First-principles data

Compound; Symmetry; Case; Method; Remark; Result
sp²-bonded amorphous phase of BN; -; one H2 molecule, lowest-energy interstitial site of one cell, centre 2.85 Å from the nearest pristine host atom, shortest contact with the host H···B 2.69 Å, static configuration; r²SCAN+rVV10; "the glass is a bond-switching model; for the intact gas, which may also react with the glass"; "harmonic wavenumber of the guest with the glass held still (highest mode) 4310 cm-1; harmonic wavenumber of the guest with the glass held still (2nd highest mode) 330 cm-1; harmonic wavenumber of the guest with the glass held still (3rd highest mode) 330 cm-1; harmonic wavenumber of the guest with the glass held still (4th highest mode) 280 cm-1; harmonic wavenumber of the guest with the glass held still (5th highest mode) 220 cm-1; harmonic wavenumber of the guest with the glass held still (6th highest mode) 160 cm-1"
dihafnium silicide (Hf₂Si); I4/mcm; randomly placed Si vacancies, defect-to-lattice-site ratio 6.2:100, corresponding to 19% of the silicon positions; PBEsol; -; "typical distance from Si to the nearest Si 2.56 Å; typical distance from Si to the nearest Hf 2.74 Å; typical distance from Hf to the nearest Hf 2.87 Å"
sphalerite-type Ga₀.₇₅Sc₀.₂₅N with Gd occupying 16.7% of the cation sublattice; -; relaxed lattice parameters and positions (zero stress), one Ga₂₈Sc₁₂Gd₈N₄₈ SQS, no configurational averaging; r²SCAN; not checked against measurements; energy relative to the wurtzite phase 72.3 meV per formula unit
the reaction Al(C2H5)3* → Al(C2H5)2* + C2H5* on Al/Ir-terminated IrAl(110); -; -; optB88-vdW//rev-vdW-DF2; "the same calculation in rev-vdW-DF2 missed its lab check; it probably has a faster way to split; no saddle, as the path falls straight to the products; the top lies below the separated reactants or products"; energy of the proposed path's top relative to the gas-phase reactant -2.09 eV
gas-phase reaction SiHCl3 → SiCl3 + H; -; -; r²SCAN-D4//PBE0-D3(BJ); not checked against measurements; reaction enthalpy at 298 K 363.4 kJ/mol
α-cristobalite SiO2(101) with 4.9 NH2 per nm²; -; reaction aniline → NHPh* + H* (by N-H scission, opening one of the surface's Si-O bonds), 1.63 nm² cell; rev-vdW-DF2//r²SCAN+rVV10; "not checked against measurements; the slab has a lower form; the surface is metastable, as it has a lower form"; reaction energy (from the separated reactants to the adsorbed products) 0.83 eV
a-In-Zn-O (cation ratio In:Zn = 1:2); -; "Zn atom (bonded to 4 O; 2.60 Å from the defect) at interstitial H (charge -1; as a hydroxyl; nearest metals Zn at 2.5 Å, Zn at 2.5 Å, Zn at 2.6 Å, Zn at 2.6 Å and In at 2.7 Å)"; r²SCAN; "such values missed their lab check; a learned potential made the glass; it may ionize in a larger cell; metals trap two of the electrons, and in HSE06 such forms are almost never as stable as charge +1"; "quadrupole coupling C_Q of ⁶⁷Zn 35.3 MHz; field-gradient asymmetry η 0.31"
breakdown of HCOOH* into HCO* and OH* on an Mo(110) surface carrying a preadsorbed F layer of 10.7 atoms per nm²; -; lateral cell area: 1.12 nm²; harmonic transition-state theory on r²SCAN+rVV10//rev-vdW-DF2; "the same calculation in rev-vdW-DF2 missed its lab check on clean surfaces' barriers; the layer has a lower arrangement that the search missed; the barrier may be too high, as the path starts above the reactants' lowest state; the layer rearranges into a higher form than its reference, and a lower one may exist; any barrier to entering the layer is left out"; log10 of the reaction probability per collision from the gas (300 °C, if the layer doesn't block it) 0.0
gaseous FeH2(CO); -; name: carbonyldihydridoiron; binary-encounter-Bethe (BEB) theory on Hartree-Fock orbitals with an ωB97M-V threshold; "not checked against measurements; Hartree-Fock's electronic state may differ from DFT's; a ground state's spin is unsure"; "total electron-impact ionization cross section at 10 eV 0.109 Å²; total electron-impact ionization cross section at 12 eV 0.551 Å²; total electron-impact ionization cross section at 15 eV 1.44 Å²; total electron-impact ionization cross section at 20 eV 2.66 Å²; total electron-impact ionization cross section at 30 eV 4.64 Å²; total electron-impact ionization cross section at 50 eV 6.24 Å²"
Al_In-H complex near the a-HfO₂/a-In₃GaZn₂O₈ interface; -; in the amorphous In₃GaZn₂O₈, 6.9 Å away from interface 1; r²SCAN; "one site in one model; shallow levels aren't counted"; stable charge across the gap of amorphous In3GaZn2O8 1 e
cubic yttrium sesquioxide; -; argon interstitial; r²SCAN with HSE06 band edges; "the carriers may be the host's own; a lower state may be missing; the guest may have taken a host atom's site; the host's gap may be too narrow; the carriers probably lie mostly on the host's atoms"; "transition level above valence band (+2/0) 0.93 eV; transition level below conduction band (+2/0) 4.72 eV"
3C-carborundum; F-43m; native silicon interstitial, charge-state-specific ground-state geometry; r²SCAN; not checked against measurements; "lowest principal value of the elastic dipole (positive if it expands the crystal) (charge +3, Fermi level at the valence band top) 12.2 eV; middle principal value of the elastic dipole (positive if it expands the crystal) (charge +3, Fermi level at the valence band top) 13.7 eV; highest principal value of the elastic dipole (positive if it expands the crystal) (charge +3, Fermi level at the valence band top) 13.7 eV"
gaseous ReO3(OMe); -; name: methoxotrioxorhenium; B2GP-PLYP-D3(BJ)//ωB97X-D3(BJ); not checked against measurements; "adiabatic ionization energy 11.40 eV; vertical electron affinity 0.38 eV; adiabatic electron affinity 1.17 eV; anion vertical detachment energy 1.69 eV"
amorphous InGaZnO4 with 6.9 OH per nm²; -; "reaction O-Sn(iPr)(NMe2)2* + H2O → O-Sn(iPr)(NMe2)(OH)* + HNMe2 (co-reactant's ligand exchange; following O-H* + Sn(iPr)(NMe2)3 → O-Sn(iPr)(NMe2)2* + HNMe2; the grafted Sn is bonded to two O of the surface), 1.16 nm² cell"; transition-state theory on RPBE//r²SCAN+rVV10; "r2SCAN+rVV10 missed its lab check on barriers; one patch of a glass that a learned potential made"; "log10 of the rate constant of crossing the barrier in s⁻¹ (from the adsorbed state, 300 °C) 7.6; log10 of the rate constant of crossing the barrier in s⁻¹ (from the adsorbed state, 400 °C) 8.4"
a-Si₃N₄ surface bearing 4.3 NH₂ groups and 4.3 NH groups per nm²; -; "reaction Ru(tmm)(CO)3 → Ru(tmm)(CO)2* + CO (Ru(tmm)(CO)3 = tricarbonyl(trimethylenemethane)ruthenium) at a full inhibitor layer of acetylacetone (enol) (bound by Hacac + NH2* → C5H7O2* + NH3; 3.4 per nm²), less one molecule per cell,, slab cell with a surface area of 1.16 nm²"; HSE06-D3(BJ)//r²SCAN+rVV10; "not checked against measurements; its edge-sharing tetrahedra may be unusually reactive; one patch of a glass that a learned potential made; the slab has a lower form"; "reaction energy (from the separated reactants to the adsorbed products) 1.33 eV; reaction energy (from the separated reactants to the separated products) 1.53 eV"
amorphous In-Ga-Zn-O (In:Ga:Zn = 2:2:1); -; "O atom (bonded to 2 In and 1 Ga; 3.17 Å from the defect) at interstitial H (charge +1; as a hydroxyl; nearest metals Zn at 2.4 Å, Zn at 2.6 Å, In at 2.7 Å, In at 2.7 Å and In at 2.8 Å)"; HSE06 on r²SCAN geometries; "such values missed their lab check; a learned potential made the glass"; quadrupole coupling C_Q of ¹⁷O 4.68 MHz
Ga-P bond-breaking step in wet etching of GaP (modeled by the GaCl₂(H₂O)-PH₂ cluster) by liquid water; -; microsolvated by 3 additional waters, hydrolysis in pure water; PBE0-D3(BJ)/SMD//B3LYP-D4; "this method missed its lab check; includes the metal's uptake of water; the metal may hold too few waters"; "Gibbs energy of the reactant complex relative to the separated reactants (25 °C) -12.0 kJ/mol; Gibbs energy of the first transition state relative to the separated reactants (H transfer, 25 °C) 38.9 kJ/mol; Gibbs energy of the intermediate relative to the separated reactants (with the bond whole and no new group other than water on the metal, 25 °C) 17.1 kJ/mol; Gibbs energy of the product complex relative to the separated reactants (25 °C) -5.8 kJ/mol"
amorphous In-Ga-Zn-O (In:Ga:Zn = 4:2:3); -; "O atom (bonded to 3 In and 1 Ga; 3.29 Å from the defect) at interstitial H (charge -1; as a hydroxyl; nearest metals Zn at 2.4 Å, Zn at 2.6 Å, Ga at 2.7 Å, In at 2.8 Å and In at 2.8 Å)"; r²SCAN; "such values missed their lab check; a learned potential made the glass; metals trap two of the electrons, and in HSE06 such forms are almost never as stable as charge +1"; "quadrupole coupling C_Q of ¹⁷O -3.00 MHz; field-gradient asymmetry η 0.45"
gas-phase reaction GaBr3(NHMe2) → GaBr3 + HNMe2; -; -; ωB97M-V//PBE0-D3(BJ); this method missed its lab check; "bond dissociation enthalpy at 298 K 148.7 kJ/mol; Gibbs energy of reaction at 298 K and 1 bar 99 kJ/mol; Gibbs energy of reaction at 500 K and 1 bar 64 kJ/mol; Gibbs energy of reaction at 700 K and 1 bar 29 kJ/mol"
clean rutile TiO₂(110); -; "N atom (in C6H18HfN3; bonded to 2 C and Hf; N-C 1.45 Å, N-Hf 2.04 Å) of the adsorbed product of the step Hf(NMe2)4 → Hf(NMe2)3* + NMe2*, areal coverage of 0.87 per square nanometer"; r²SCAN+rVV10; the product may have lower forms; height above the adsorbate-free surface's top heavy atom 2.9 Å
pristine Ru(0001); -; "bis(2,4-dimethylpentadienyl)ruthenium adsorbed on a full inhibitor layer of bis(dimethylamino)dimethylsilane (bound by SiMe2(NMe2)2 → SiC6H17N2* + ½ H2; 1.9 per nm²), slab cell with a surface area of 1.57 nm²"; r²SCAN+rVV10; -; "shortest distance from the molecule's C to an inhibitor's H 2.59 Å; height of the precursor's Ru above the undisturbed layer's top heavy atom 1.7 Å; net Bader charge of the adsorbed molecule 0.00 e"
one Sn atom on free-standing monolayer h-BN with a six-atom hole (one ring); -; -; r²SCAN+rVV10; "not checked against measurements; leaving the opening costs more"; barrier to pass through the sheet from where it lands 0.01 eV
a-Ga-Zn-O (cation ratio Ga:Zn = 1:1); -; "O atom (bonded to 2 Ga and 1 Zn; 2.87 Å from the defect) at an O vacancy holding one H (charge -1; as H on metal; the missing O was bonded to 2 Ga and 2 Zn; nearest metals Zn at 1.9 Å, Ga at 2.1 Å, Ga at 2.1 Å, Zn at 2.2 Å and Zn at 3.2 Å)"; r²SCAN; "not checked against measurements; a learned potential made the glass; metals trap two of the electrons, and in HSE06 such forms are almost never as stable as charge +1; without the cell's charged background, about 0.2 eV higher per unit of positive charge; with the core hole its sign may differ"; "initial-state O 1s binding-energy shift (relative to its element's mean in the defect-free film) 0.37 eV; initial-state O 1s binding-energy shift (relative to the same atom without the defect) -0.02 eV"
amorphous H₁₂Si₁₀₈ (a-Si:H, 10 at.% H); -; reaction Si-Si + H2 → Si-H + H-Si of one molecule with one Si-Si bond, at one 2.44 Å bond picked as typical, with the attacked Si bonded to 4 Si, and the leaving Si to 4 Si at angles of 99°, 107° and 132° to the bond, in the product; r²SCAN+rVV10; a learned potential made the glass; "distance from the attacked Si to the leaving Si 3.64 Å; distance from the attacked Si to the molecule's attacking H 1.51 Å; distance from the molecule's attacking H to the transferred H 1.78 Å; distance from the leaving Si to the transferred H 1.48 Å"
InAl₇N₈; Cm; nickel incorporated on the indium sublattice, ordered structure, atoms exchanged with the bulk elements; HSE06; "a hybrid suits this metal reservoir poorly; not checked against measurements"; "formation energy with Fermi level in mid gap 0.72 eV; most stable charge with Fermi level in mid gap 0.00 e; formation energy with Fermi level at valence band top (charge +1) 0.59 eV; formation energy with Fermi level at valence band top (charge 0) 0.72 eV; formation energy with Fermi level at valence band top (charge -1) 3.00 eV"
the aqueous cleavage of the Y-O bond of YF2(H2O)-OY(OH)2(H2O) (a cluster model of Y2O3) by F⁻; -; 3 further explicit waters, etchant at 1 mol/L, a path on which the metal first binds the new group; ωB97M-V/SMD//B3LYP-D4; "this method missed its lab check; the metal has fewer neighbors than in many solids, so may react far more easily than its film; the metal may hold too few waters; ωB97M-V's barriers on metals are below measured ones; forms with a further bridge, which can be much lower, were left out"; "gas-phase electronic part of the Gibbs energy barrier at 25 °C 34.8 kJ/mol; continuum solvation part of the Gibbs energy barrier at 25 °C 17.8 kJ/mol; zero-point part of the Gibbs energy barrier at 25 °C -5.2 kJ/mol; thermal enthalpy part of the Gibbs energy barrier at 25 °C -1.0 kJ/mol; entropic (-TΔS) part of the Gibbs energy barrier at 25 °C 0.0 kJ/mol"
a-Ta₂O₅; -; reaction Ta-O + H2 → Ta-H + H-O of one molecule with one Ta-O bond, search over bonds of this kind, lowest result; r²SCAN+rVV10; "this method missed its lab check on reaction energies; a learned potential made the glass; the search is unsure in glasses with a metal; reducing the cations instead may be far more favourable; the attacked bond doesn't fully break"; reaction energy (from the free gas and the empty glass, negative if favourable) 0.17 eV
*AlI₂ → *AlI + *I over Cu(111); -; -; RPBE//rev-vdW-DF2; the saddle has no imaginary mode on a rigid slab; activation barrier from the adsorbed reactant 0.00 eV
Re_i in amorphous Ti₃₇Al₂₇C₃₆; -; starting positions at the largest voids, after relaxation, mean over sites; r²SCAN; "this method missed its lab check; a learned potential made the glass; single hops understate the barrier to diffusion"; "barrier of the easiest single hop 1.29 eV; solution energy at the easiest hop's saddle (against bulk Re) 1.33 eV"
AlN(10-10), with one NH2 on each top Al and one H on each top N; -; gain peak (mostly the antisymmetric N-H stretch of hydrogen-bonded NH2 bonded to Al) in the infrared difference spectrum (after less before, reacting groups only, field normal to the surface, 20 cm-1 line width) of the step N-H* + Hf(NMe2)4 → N-Hf(NMe2)3* + HNMe2, 0.9 nm² cell; r²SCAN+rVV10; "noisy force constants; the product may have lower forms"; harmonic wavenumber 3543 cm-1
transition state of the gas-phase reaction HfCp2Cl2 + C6H5OH → Hf(OC6H5)Cp2Cl + HCl; -; "singlet path; second reactant: a molecular model of a phenolic hydroxyl; surface modeled: an oxidised carbon mask, or a resist"; ωB97X-D3(BJ); -; "H-Cl distance (forming bond) 1.72 Å; H-Cl Mayer bond order (forming bond) 0.36"
aqueous oxidation of the Si-Si bond of Si(SiH3)(NH2)(OH)-SiH3 (a cluster model of silicon with nitrogen) by peracetic acid; -; extra explicit H2O: 3, etchant: 1 mol/L, reaction type: multistep oxidation; r²SCAN-D4/SMD//B3LYP-D4; this method missed its lab check; "Gibbs energy of the reactant complex relative to the separated reactants (25 °C) 9.7 kJ/mol; Gibbs energy of the first transition state relative to the separated reactants (Si-O forms, 25 °C) 33.8 kJ/mol; Gibbs energy of the intermediate relative to the separated reactants (adduct, 25 °C) -15.6 kJ/mol; Gibbs energy of the second transition state relative to the separated reactants (2 Si-O bonds form, Si-Si breaks and O-O breaks, 25 °C) -16.7 kJ/mol; Gibbs energy of the product complex relative to the separated reactants (25 °C) -536.5 kJ/mol"